PBEsol gives WCr2N3 [P-6m2] a ρ_calc of 10.49 g/cm^3, a ⟨dNN⟩ of 2.054 Å, an a of 2.752 Å, a unit-cell parameter c of 7.959 Å and a mean bond length between the Cr site and its 6 nearest neighbours of 2.046 Å.

LDA predicts that L12 Ni₃Fe (under uniaxial strain of +0.5% in the [001] direction) has a ρ_calc of 9.372 g/cm^3, a ⟨dNN⟩ of 2.435 Å, a minimum distance from Ni to its nearest neighbors of 2.435 Å, a maximum distance from Ni to its first-shell neighbors of 2.443 Å and a mean transverse normal strain of -0.174 %.